Crystal	System	Theory	Remark	Thermochemical threshold energy at 0 K [eV]
gas-phase dissociative ionization e⁻ + P(NH2)(NHtBu)2 → P(NH2)(NHtBu)⁺ + NHtBu + 2 e⁻	-	r2SCAN-D4//ωB97X-D3(BJ)	not checked against measurements	8.53
gas-phase ion-pair formation e⁻ + Ru(acac)2(cod) → Ru(acac)(cod)⁺ + acac⁻ + e⁻	acac: acetylacetonato, cod: 1,5-cyclooctadiene	ωB97M-V//ωB97X-D3(BJ)	not checked against measurements	6.76
gas-phase dissociative electron attachment e⁻ + Si(OMe)3(Me-amd) → Si(OMe)2(Me-amd)⁻ (rearranged) + OCH3	Me-amd: N,N'-dimethylacetamidinato	ωB97M-V//ωB97X-D3(BJ)	not checked against measurements	3.82
gas-phase dissociative ionization e⁻ + W(CO)5(thf) → W(CO)4(thf) + CO⁺ + 2 e⁻	thf: tetrahydrofuran	PBE0-D3(BJ)//ωB97X-D3(BJ)	not checked against measurements	15.73
gas-phase dissociative electron attachment e⁻ + AlCl2(NEt2) → AlCl(NEt2)⁻ + Cl	-	CCSD(T)//ωB97X-D3(BJ)	not checked against measurements	3.31
the gas-phase dissociative ionization e⁻ + NiH(dmamp) → Ni(dmamp)⁺ + H + 2 e⁻	dmamp: 1-dimethylamino-2-methyl-2-propoxo	PBE0-D3(BJ)//ωB97X-D3(BJ)	not checked against measurements	9.00
gas-phase dissociative electron attachment e⁻ + GaMe2(hmds) → GaMe2⁻ + hmds	hmds: bis(trimethylsilyl)amido	ωB97M-V//ωB97X-D3(BJ)	not checked against measurements	3.17
gas-phase ion-pair formation e⁻ + Te(tBu)Cl → Te(tBu)⁺ + Cl⁻ + e⁻	-	CCSD(T)//ωB97X-D3(BJ)	not checked against measurements	7.14
gas-phase dissociative electron attachment e⁻ + MgCp(NEt2) → MgCp + NEt2⁻	-	PBE0-D3(BJ)//ωB97X-D3(BJ)	not checked against measurements	2.25
gas-phase dissociative electron attachment e⁻ + Ti(NMe2)3(O2CH) → Ti(NMe2)3⁻ + O2CH	-	B2GP-PLYP-D3(BJ)//ωB97X-D3(BJ)	not checked against measurements; a ground state's spin is unsure	5.47
the gas-phase dissociative ionization e⁻ + SbMe2(NEtMe) → SbMe2⁺ + NEtMe + 2 e⁻	-	B2GP-PLYP-D3(BJ)//ωB97X-D3(BJ)	not checked against measurements	9.70
gas-phase dissociative electron attachment e⁻ + TiH(iPr)3 → TiH(iPr)2 + iPr⁻	-	ωB97M-V//ωB97X-D3(BJ)	not checked against measurements	2.55
gas-phase dissociative electron attachment e⁻ + Sc(NH2)(NEtMe)2 → Sc(NEtMe)2 + NH2⁻	-	ωB97M-V//ωB97X-D3(BJ)	not checked against measurements	3.71
gas-phase dissociative ionization e⁻ + Te(NH2)(NEt2) → Te(NEt2)⁺ + NH2 + 2 e⁻	-	B2GP-PLYP-D3(BJ)//ωB97X-D3(BJ)	not checked against measurements; a ground state's spin is unsure	9.35
the gas-phase dissociative electron attachment e⁻ + Mg(OH)(acac) → Mg(acac)⁻ + OH	acac: acetylacetonato	PBE0-D3(BJ)//ωB97X-D3(BJ)	not checked against measurements	4.14
gas-phase dissociative electron attachment e⁻ + FeCp(NH2) → FeCp + NH2⁻	-	CCSD(T)//ωB97X-D3(BJ)	not checked against measurements; a ground state's spin is unsure	2.96
gas-phase dissociative electron attachment e⁻ + MoCl4(thf)2 → MoCl4(thf)⁻ + THF	thf: tetrahydrofuran	r2SCAN-D4//ωB97X-D3(BJ)	not checked against measurements	-1.65
the gas-phase dissociative ionization e⁻ + Co(CO)2(NO)(OH2) → Co(CO)2(OH2)⁺ + NO + 2 e⁻	-	CCSD(T)//ωB97X-D3(BJ)	not checked against measurements; a large triples correction	8.25
gas-phase dissociative ionization e⁻ + GaMePh → GaMe⁺ + Ph + 2 e⁻	-	CCSD(T)//ωB97X-D3(BJ)	not checked against measurements	9.77
gas-phase dissociative electron attachment e⁻ + AsCl2(OiPr) → AsCl2⁻ + OiPr	-	CCSD(T)//ωB97X-D3(BJ)	not checked against measurements; a ground state's spin is unsure	1.59
gas-phase ion-pair formation e⁻ + ScCl2(NHtBu) → ScCl(NHtBu)⁺ + Cl⁻ + e⁻	-	CCSD(T)//ωB97X-D3(BJ)	not checked against measurements	7.63
the gas-phase dissociative electron attachment e⁻ + S(NMe2)2 → S(NMe2) + NMe2⁻	-	PBE0-D3(BJ)//ωB97X-D3(BJ)	not checked against measurements	1.56
gas-phase ion-pair formation e⁻ + PtMe3(NH2) → PtMe2(NH2)⁺ + CH3⁻ + e⁻	-	B2GP-PLYP-D3(BJ)//ωB97X-D3(BJ)	not checked against measurements	9.31
gas-phase dissociative electron attachment e⁻ + La(NH2)(NEtMe)2 → La(NH2)(NEtMe) + NEtMe⁻	-	PBE0-D3(BJ)//ωB97X-D3(BJ)	not checked against measurements	2.80
dissociative electron attachment to gas-phase TeH(NiPr₂) yielding H⁻ and Te(NiPr₂)	-	ωB97M-V//ωB97X-D3(BJ)	not checked against measurements	1.68
the gas-phase dissociative electron attachment e⁻ + SiPhF2 → SiPhF + F⁻	-	CCSD(T)//ωB97X-D3(BJ)	not checked against measurements	1.68
gas-phase ion-pair formation e⁻ + Ti(NMe2)(OH)3 → Ti(OH)3⁻ + NMe2⁺ (rearranged) + e⁻	-	CCSD(T)//ωB97X-D3(BJ)	not checked against measurements	8.65
gas-phase dissociative electron attachment e⁻ + Ge(hmds)(OH) → Ge(OH)⁻ + hmds	hmds: bis(trimethylsilyl)amido	ωB97M-V//ωB97X-D3(BJ)	not checked against measurements	3.38
gas-phase dissociative electron attachment e⁻ + MoCl4(thf)2 → MoCl3(thf)2⁻ + Cl	thf: tetrahydrofuran	ωB97M-V//ωB97X-D3(BJ)	not checked against measurements	1.32
the gas-phase ion-pair formation e⁻ + VCl3(OSiMe3) → VCl2(OSiMe3)⁺ + Cl⁻ + e⁻	-	r2SCAN-D4//ωB97X-D3(BJ)	not checked against measurements	7.75
gas-phase dissociative ionization e⁻ + AlH(NMe2)2 → AlH(NMe2) + NMe2⁺ (rearranged) + 2 e⁻	-	B2GP-PLYP-D3(BJ)//ωB97X-D3(BJ)	not checked against measurements	9.64
gas-phase dissociative ionization e⁻ + Mo(NtBu)F → MoF + NtBu⁺ (rearranged) + 2 e⁻	-	CCSD(T)//ωB97X-D3(BJ)	not checked against measurements; some of this molecule's thresholds have a large triples correction	11.30